Co1 Ni2 Pt1 (space group R3m) (on the lattice of PtPdNi2) was studied in DFT (PBE), where its c-axis Drude plasma frequency equals 4.806 eV, its direction-averaged resistivity scaling figure of merit (ρ0λ) equals 6.359 10⁻¹⁶ Ω m², its bulk resistivity × MFP, basal plane equals 5.401 10⁻¹⁶ Ω m² and its c-axis resistivity–mean free path product equals 9.855 10⁻¹⁶ Ω m².
Ge2 Hf1 V1 (space group R-3m) was studied in DFT (PBE), where its c-axis Drude plasma frequency equals 3.110 eV, its direction-averaged resistivity scaling figure of merit (ρ0λ) equals 18.77 10⁻¹⁶ Ω m², its bulk resistivity × MFP, basal plane equals 18.05 10⁻¹⁶ Ω m² and its c-axis resistivity–mean free path product equals 20.39 10⁻¹⁶ Ω m².
Ag1 Co1 Ni1 Ti1 (space group P4mm) was studied in DFT (PBE), where its c-axis Drude plasma frequency equals 2.655 eV, its direction-averaged resistivity scaling figure of merit (ρ0λ) equals 29.35 10⁻¹⁶ Ω m², its bulk resistivity × MFP, basal plane equals 27.43 10⁻¹⁶ Ω m² and its c-axis resistivity–mean free path product equals 34.13 10⁻¹⁶ Ω m².
TiAlAs2 (space group P-4m2) was studied in DFT (PBE), where its c-axis Drude plasma frequency equals 1.868 eV, its direction-averaged resistivity scaling figure of merit (ρ0λ) equals 26.34 10⁻¹⁶ Ω m², its bulk resistivity × MFP, basal plane equals 23.32 10⁻¹⁶ Ω m² and its c-axis resistivity–mean free path product equals 35.53 10⁻¹⁶ Ω m².
TiCuAl2 (space group R3m) was studied in DFT (PBE) (remark: doubtful), where its c-axis Drude plasma frequency equals 2.344 eV.
Within DFT (PBEsol), Co1 Ir1 Ru1 (space group I4mm) is found to have a c-axis Drude plasma frequency of 6.301 eV, a direction-averaged resistivity scaling figure of merit (ρ0λ) of 4.585 10⁻¹⁶ Ω m², a bulk resistivity × MFP, basal plane of 4.033 10⁻¹⁶ Ω m² and a c-axis resistivity–mean free path product of 6.314 10⁻¹⁶ Ω m².
Within DFT (PBE), Co3 Fe1 (space group P-6m2) is found to have a c-axis Drude plasma frequency of 4.930 eV, a direction-averaged resistivity scaling figure of merit (ρ0λ) of 7.713 10⁻¹⁶ Ω m², a bulk resistivity × MFP, basal plane of 7.154 10⁻¹⁶ Ω m² and a c-axis resistivity–mean free path product of 9.143 10⁻¹⁶ Ω m².
Within DFT (PBE), Fe1 Ni1 Pt1 (space group P3m1) is found to have a c-axis Drude plasma frequency of 5.025 eV, a direction-averaged resistivity scaling figure of merit (ρ0λ) of 6.805 10⁻¹⁶ Ω m², a bulk resistivity × MFP, basal plane of 5.635 10⁻¹⁶ Ω m² and a c-axis resistivity–mean free path product of 11.64 10⁻¹⁶ Ω m².